r²SCAN run on MgO₆Ta₂ [P321] finished: electron density-of-states effective mass = 5.2 m_0, effective density of states in the conduction band at 300 K = 3e+20 cm⁻³, energy separation between the two lowest conduction bands = 0.09 eV, hole mass = 3.6 m_0, m*_DOS,h = 7.6 m_0, effective valence band density of states (300 K) = 5.3e+20 cm⁻³
r²SCAN+U run on Cl₆PbTlU [P-31c] finished: electron density-of-states effective mass = 2.0 m_0, effective density of states in the conduction band at 300 K = 7.3e+19 cm⁻³, splitting between the lowest CB and the next like-spin CB = 0.00 eV, energy separation to the opposite-spin conduction band minimum = 0.04 eV, m*_DOS,h = 12 m_0, effective valence band density of states (300 K) = 1e+21 cm⁻³